{"formula": "MgSbSe₂I", "sg": "C2/m", "case": "(100) surface, film 19.8 angstroms in thickness", "xc": "r2SCAN meta-GGA", "surface energy γ [J/m²]": 0.18}
{"formula": "RhCu5", "sg": "C2/m", "case": "(010) surface, 5.4 Å film", "xc": "GGA-PBEsol", "density of electronic states g(E) within roughly 0.2 eV on either side of the Fermi level [states/eV per atom]": 0.661}
{"formula": "In₂TiO₅", "sg": "Cmcm", "xc": "HSE06 hybrid DFT", "calculated width of the largest electronic gap close to EF [eV]": 4.195, "calculated HOMO-LUMO energy gap ΔEHL [eV]": 4.195}
{"formula": "Ni₆AgS₈", "sg": "R3̄", "case": "V(S)⁰ center (next to 1 Ag and 3 Ni), calculated in a cell of 30 atoms", "xc": "PBEsol+DMFT", "largest long-lived d-shell local moment in the paramagnetic state [μ_B]": 0.191, "max. instantaneous d moment [μ_B]": 1.091}
{"formula": "WMo₂Se₆", "case": "Se(Mo)⁰ center (site 1 of 2) in a sheet, calculated in a cell of 27 atoms", "xc": "AM05", "E_vac − E_CBM [eV]": 4.74}
{"formula": "ordered LiIn₀.₅Ga₀.₅Te₂", "sg": "I4̄", "case": "Ga(Li)⁰ center (site 2 of 2), 40-atom cell, chemical potentials of the pure elements", "xc": "vdW-DF2", "remark": "doubtful: it includes the strain energy of another functional's geometry", "energy of formation [eV]": 2.39}
{"formula": "Tl₂PdBr₄", "sg": "P4/mmm", "xc": "r2SCAN meta-GGA", "a-axis lattice constant [Å]": 7.497, "unit-cell parameter c [Å]": 4.340}
{"formula": "zinc blende InN", "case": "Nb(In) center, 1 in every 16 substituted", "xc": "GGA-PBEsol", "calculated HOMO-LUMO energy gap ΔEHL [eV]": 0.000}